Task: estimate the r2SCAN result for tetragonal TaGa₂Al (I4/mmm).
Answer: formation energy -0.23 eV per atom

Task: estimate the r²SCAN+rVV10 result for monoclinic C₂H₇BaO₈P (P2₁/c).
Answer: formation energy -1.50 eV per atom

Task: estimate the r2SCAN result for monoclinic Ti₆Ni₂N (C2/m).
Answer: formation energy -0.66 eV per atom

Task: estimate the r²SCAN+rVV10 result for Ba6TeSe2S3 (C2/m).
Answer: formation energy -2.35 eV per atom

Task: estimate the r2SCAN result for tetragonal ZrIn₂Al (I4/mmm).
Answer: formation energy -0.35 eV per atom

Task: estimate the r2SCAN result for hexagonal Sc₁₀RuPd₃ (P6₃/mmc).
Answer: formation energy -0.53 eV per atom

Q: What does r2SCAN give for YSc2 (Cmcm)?
A: The formation energy is 0.04 eV per atom.

Task: estimate the r2SCAN result for monoclinic Ti₃Ni₂Pd₂Sb₄ (Pm).
Answer: formation energy -0.51 eV per atom